Computed values

[vdW-DF2] RhFe [No. 65]: net moment = 1.69 μB per atom [experiment: RhFe (CsCl-type, Pm-3m): saturation moment per atom 1.85 μB (polycrystal, 52.0 at.% Rh; high-temperature ferromagnetic phase, extrapolated to 0 K, magnetization)]